{"formula": "gas-phase reaction between VCl4 and atomic H yielding VCl3 and HCl by abstraction", "xc": "transition-state theory with Eckart tunneling on PW6B95-D3(BJ)//ωB97X-D3(BJ)", "remark": "not checked against measurements", "log₁₀[k∞(100 °C)/(cm³ molec⁻¹ s⁻¹)]": -10.5, "log₁₀[k∞(200 °C)/(cm³ molec⁻¹ s⁻¹)]": -10.3, "log₁₀[k∞(300 °C)/(cm³ molec⁻¹ s⁻¹)]": -10.2, "log₁₀[k∞(400 °C)/(cm³ molec⁻¹ s⁻¹)]": -10.0}